Computed values

r2SCAN gives interstitial Ni in α-Al2O3 (space group R-3c) a Bader charge on Ni for defect charge state q = +4 of 1.44 e, a Bader charge on Ni for defect charge state q = +3 of 1.30 e, a Bader charge on Ni for defect charge state q = +2 of 1.10 e, a Bader charge on Ni for defect charge state q = +1 of 0.55 e, a Bader charge on Ni for defect charge state q = 0 of -0.16 e and a Bader charge on Ni for defect charge state q = -2 of -1.39 e.
HSE06 ΔSCF on r2SCAN+rVV10 geometries gives a surface Hf atom (bonded to 6 O, and to O of the adsorbate; 1.6 Å below the adsorbate-free surface's top heavy atom) beside reacted acetic acid (split into C2H3O2 (on Hf) and H (on N)) on aminated (001) surface of monoclinic HfO2 with 3.8 bridging NH2 and 3.8 bridging OH groups per nm² (0.95 nm⁻² coverage) (remark: its lab check passed, but had no case like this; the surface is metastable, as it has a lower form; other products may be lower; less sure for a transition metal in a compound) a Hf 4f7/2 relative binding energy (substrate line set to zero) of 0.17 eV.
RPBE ΔSCF on r2SCAN+rVV10 geometries gives an F atom (bonded to 3 Mo of the surface; one of 2 alike) of reacted MoF6 (split into F4Mo (on Mo) and 2 × F (on Mo)) on bare Mo(110) (coverage 0.89 per nm²) (remark: not checked against measurements; other products may be lower) a BE(F 1s) + Φ(adsorbate-free surface) − BE(F 1s, F bonded to Mo in MoF6 gas) of -3.83 eV.
HSE06-D3//r2SCAN+rVV10 predicts that H2S adsorbed on GaN(0001), with H on three in four of the top Ga atoms (undissociated, 0.95 molecules/nm²) (remark: not checked against measurements; the slab has an unscreened polarization field) has an adsorption energy (negative if bound) of -1.34 eV.
ωB97M-V//ωB97X-D3(BJ) gives the gas-phase DEA channel Hf(SH)3 + e⁻ → Hf(SH)2⁻ + SH (remark: not checked against measurements) a reaction threshold energy from thermochemistry at 0 K of 2.66 eV.
ωB97M-V/SMD//B3LYP-D4 with 12 explicit outer waters and a learned potential's vibrations gives the aqueous conversion of [In(C2H7NO)(H2O)4]³⁺ (octahedral, singlet, ligand bound by 1 alcohol OH and 1 amine N, protonated at coordinated alcohol O) to [In(C2H8NO)(OH)(H2O)5]³⁺ (pentagonal bipyramidal, singlet, ligand bound by 1 alcohol OH, protonated at amine N and coordinated alcohol O) (balanced by liquid water; ligand, in any protonation state: ethanolamine) (remark: not checked against measurements; unsure by about 10 kJ/mol; a structure keeps a stray imaginary mode) a ΔG⦵ at 25 °C of 22.0 kJ/mol.
PBEsol predicts that wurtzite Al0.83Sc0.17N with compensating vacancies on 2.08% of the cation sites and compensating vacancies on 2.08% of the N sites (stress-free, one quasi-random Al39Sc8N47 cell) (remark: the same calculation in r2SCAN+rVV10 missed its lab check) has a square of the thickness-mode electromechanical coupling factor k_t of 16.2 %.
HSE06 on r2SCAN geometries predicts that silicon (space group Fd-3m) substitutionally doped with indium to 7.7×10²⁰ atoms/cm³ (1.56 atomic percent) (periodically repeated neutral dopants, lattice constants fixed at the undoped r2SCAN values, no SOC) (remark: this method missed its lab check) has an optical m* (undoped host, RBA, same hole density p) of 0.370 m0 and an unscreened plasmon energy of the undoped host at matched hole density in the rigid-band approximation (RBA) of 1.70 eV.
LDA gives polar orthorhombic (Pca21) ZrO2 with Ba on 3.12% of the cation sites and compensating vacancies on 1.56% of the O sites ((111) film at +1% biaxial strain, one quasi-random Zr31BaO63 cell) (remark: not checked against measurements) an a of 5.254 angstrom, a lattice constant b of 5.038 angstrom and a unit-cell parameter c of 5.069 angstrom.
HSE06 gives O-vacancy defect near the interface of an amorphous SiO2 film on amorphous InGaZnO4 (model #2) (0.5 Å deep in the a-InGaZnO4 layer measured from interface 2, bonded to 2 In and 1 Si) (remark: one site in one model; one charge is only metastable; the glass itself may hold the carrier; the defect moves or rebonds away from this site; not converged with the cell's size; a lower structure may be missing; this method missed its lab check; includes rebonding) an offset ΔQ of the potential energy minima in the configuration coordinate diagram, +2/0 of 28.9 amu^½ Å.
HISS + one-dimensional multiphonon theory with HSE06 coupling gives a defect pair of a silicon-on-nitrogen antisite and the nitrogen vacancy in β-trisilicon tetranitride (N sites with 3 Si ligands, mean bond length 1.74 Å, and 3 Si ligands, mean bond length 1.74 Å, net spin moment 1 μB when the charge is -1 and 0 μB when it is -2) (remark: one charge is never the lowest (negative U); depends on where the coupling is taken; such values missed their lab check badly, and real capture can be far faster) a direct multiphonon electron capture cross-section at 300 K, charge state -1 of 1.1e-23 cm².
r2SCAN+rVV10//rev-vdW-DF2 predicts that H atom transfer from adsorbed HCHO to the Si-terminated (112) surface of tetragonal WSi2, leaving HCO* (remark: not checked against measurements) has an energy of reaction with all species adsorbed separately of 0.17 eV.
PBE0-D3(BJ) gives gaseous PbMe2 a d_Pb-C (central atom-ligand bond) of 2.278 angstrom, an IAO partial charge of the central Pb atom of 0.62 e and a net atomic charge of the central lead atom by Bader partitioning of 0.79 e.
r2SCAN predicts that RuAl (ruthenium monoaluminide) (space group Pm-3m) (stretched along [111] with all other stress components relaxed to a constant 2 GPa hydrostatic tension, stress and strain in excess of their hydrostatic values) (remark: run without spin, though a magnetic state lies lower at the highest stress; past the first instability in r2SCAN) has a lowest normal-mode frequency of a small supercell at tensile strain ε = 15% (centre-of-mass translations omitted, negative for an unstable mode) of -1.51 THz.
ωB97M-V/C-PCM//B3LYP-D4 with no outer waters and a literature proton hydration energy predicts that the aqueous equilibrium [Ce(OH)(H2O)7]³⁺ ⇌ [CeO(H2O)6]²⁺ + H2O + H⁺ (remark: the same calculation in ωB97M-V/SMD missed its lab check) has a pKa value at 25 °C of -12.0.
HSE06 on r2SCAN geometries predicts that an In atom (neighbours O at 2.04, 2.13, 2.13, 2.15 and 2.16 Å; nearest metal Ga at 3.01 Å; 4.63 Å from the defect) at an O vacancy (charge +1; the missing O was bonded to 3 Ga; nearest metals Ga at 1.8 Å, Ga at 2.0 Å, Ga at 2.2 Å, In at 3.3 Å and Ga at 3.4 Å) in a-InGaO (In:Ga = 1:2) (remark: a learned potential made the glass; this form is never the stable one in HSE06) has a s-projected atomic spin population (PAW sphere) of 0.002 electrons, a p-orbital spin population in the atom's PAW sphere of 0.002 electrons and a d spin density integrated over the atom's PAW sphere of 0.001 electrons.
HSE06 gives Se-site C in free-standing 1T-SnSe2 single layer (remark: the same atoms are lower as another defect; such sites, shapes and spins missed their lab check) a net spin polarization N_↑ − N_↓ in the 0 charge state of 0.0 μ_B, a d_min(C–Se) in charge state 0 of 1.85 angstrom, a C Bader charge, charge state 0 of -0.99 e, a net spin polarization N_↑ − N_↓ in the -1 charge state of 1 μ_B, a d_min(C–Sn) in charge state -1 of 2.19 angstrom and a C Bader charge, charge state -1 of -1.06 e.
LDA on r2SCAN geometries gives the intrinsic stacking fault (ISF) on (111) in GaP (gallium(III) phosphide) (space group F-43m) (ε_zz = +3% (z ∥ plane normal), enthalpy at the corresponding fixed σ_zz) (remark: not checked against measurements) a planar fault energy of 27.9 mJ/m².
B2GP-PLYP-D3(BJ)//ωB97X-D3(BJ) gives the gas-phase ion-pair formation e⁻ + n-C3F7OCH3 → CF3CF2CF2OCH2⁺ + H⁻ + e⁻ (parent molecule: heptafluoropropyl methyl ether) (remark: not checked against measurements) a reaction threshold energy from thermochemistry at 0 K of 11.73 eV.
PBEsol on r2SCAN geometries gives W_i diffusion in TaC (tantalum monocarbide) (space group Fm-3m) (remark: not checked against measurements) a barrier to long-range 3D migration of 0.53 eV and a solution energy at the highest saddle point, relative to bulk W of 12.22 eV.
HSE06 gives Al on Si's site next to As on Si's site in alpha-quartz SiO2 (space group P3221) (charge +1, spin 1/2, about C1 symmetry, nucleus: O with 1 Si at 1.61 Å and 1 Al at 1.70 Å, 2.72 Å from the atom with the most spin) (remark: HSE06, which gave the structure, may spread the hole too far) a p-orbital spin population in the atom's PAW sphere of 0.096 electrons.
RPBE on r2SCAN geometries predicts that Ni on Al's site at the antiphase boundary on (110) in IrAl (space group Pm-3m) (with a shift of 1/2[1-11], after sliding sideways from the ideal structure) (remark: not checked against measurements; the reference site may not be converged; this method finds another magnetic state) has a segregation energy at the site closest to the fault plane (negative = bound) of 0.498 eV and a ΔE_seg (most favorable site near the fault, negative = segregation favored) of 0.313 eV.
harmonic transition-state theory on r2SCAN+rVV10//rev-vdW-DF2 gives SiH2OH* → SiH2* + OH* on the Si-terminated (10-11) surface of hexagonal MoSi2 (remark: the same calculation in rev-vdW-DF2 missed its lab check on barriers) a log10 of the reverse reaction rate per site in s⁻¹ at unit coverages and 300 °C of 9.2.
r2SCAN predicts that a Ga atom (bonded to 4 O; 3.78 Å from the defect) at interstitial H (charge +1; as a hydroxyl; nearest metals In at 2.5 Å, In at 2.6 Å, In at 2.7 Å, Zn at 2.9 Å and Ga at 3.2 Å) in a-InGaZnO4 at a low density of 4.75 g/cm³ (remark: such values missed their lab check; a learned potential made the glass; the sign means little, as η is near 1) has a ⁷¹Ga QCC (C_Q) of 18.8 MHz and a η_Q of 0.98.
optB86b-vdW on r2SCAN geometries gives a neutral vacancy in Ir (iridium) (space group Fm-3m) (remark: not checked against measurements) a formation energy E_f of 1.75 eV.
LAK on r2SCAN geometries predicts that an In atom (with a share of the trapped electrons; neighbours O at 2.12, 2.15 and 2.16 Å; nearest metal In at 2.87 Å; 1.53 Å from the defect) at an O vacancy (charge 0; the missing O was bonded to 3 In; nearest metals In at 1.5 Å, In at 1.9 Å, In at 2.6 Å, In at 3.0 Å and In at 3.5 Å) in amorphous multicomponent oxide with In, Ga and Zn cations in a mole ratio of 10:1:1 (remark: such values missed their lab check, which had only other elements; a learned potential made the glass) has an indium-115 quadrupolar coupling C_Q of -232 MHz and a η_Q of 0.28.
ωB97M-V//ωB97X-D3(BJ) predicts that gaseous Ga(OSiH3) (name: (siloxo)gallium) has a positive-ion energy change on relaxing from the neutral's geometry of -0.47 eV.
RPBE gives AlB2-type vanadium diboride (remark: not checked against measurements) a dimensionless electron–phonon coupling λ_el-ph of 0.309, a transport electron-phonon coupling constant λ_tr along a of 0.386, a c-axis transport electron–phonon coupling constant of 0.381 and a logarithmically averaged phonon energy ħω_log of 41.5 meV.
a collision-limit estimate on CCSD(T)//PBE0-D3(BJ) predicts that the gas-phase reaction CdH2 → CdH + H (remark: not checked against measurements) has a log10 of an upper bound on the high-pressure rate constant in s⁻¹ at 200 °C of -16.7, a log10 of an upper bound on the high-pressure rate constant in s⁻¹ at 300 °C of -10.9 and a log10 of an upper bound on the high-pressure rate constant in s⁻¹ at 400 °C of -6.7.
r2SCAN+rVV10 predicts that the reaction Ru(tmm)(CO)3 → Ru(tmm)(CO)2* + CO* (Ru(tmm)(CO)3 = tricarbonyl(trimethylenemethane)ruthenium) at a full inhibitor layer of ethanol (bound by EtOH → C2H5O* + ½ H2; 5.7 per nm²) on clean Ru(0001) (A = 1.57 nm² per cell) (remark: the inhibitors move aside, over an unknown barrier) has a QTAIM charge of the reacting C atom at the transition state of 0.46 e.
RPBE on r2SCAN+rVV10 geometries gives Mg single atom on defective free-standing graphene with one C vacancy (remark: not checked against measurements) a through-sheet diffusion barrier from where the atom lands of 2.70 eV.
r2SCAN+rVV10 predicts that one potassium atom on a free-standing graphene sheet with a four-atom vacancy (a carbon atom and its three bonded neighbours removed) (remark: not checked against measurements) has a through-sheet diffusion barrier from where the atom lands of 3.09 eV.